DFT results

Formula  Case  Functional  Upward displacement of the SiO(CH3) after 5.3 fs [angstrom]  Upward displacement of the SiO(CH3) after 10.56 fs [angstrom]  Upward displacement of the SiO(CH3) after 16.57 fs [angstrom]  Upward displacement of the SiO(CH3) after 24.12 fs [angstrom]  Upward displacement of the SiO(CH3) after 31.28 fs [angstrom]  Upward displacement of the SiO(CH3) after 40.07 fs [angstrom]
α-cristobalite SiO2(101) with 4.9 OCH3 per nm²  recoil ejection of SiO(CH3) from the surface, kick along the outward normal to the group SiO(CH3) as a whole, which has 3 Si-O bonds to the surface and whose Si lies 3.33 Å below the highest atom, 1.63 nm² cell at 0 K, one trajectory after a recoil of 31.68 eV  r2SCAN molecular dynamics  0.530  1.01  1.5  2.03  2.5  3.02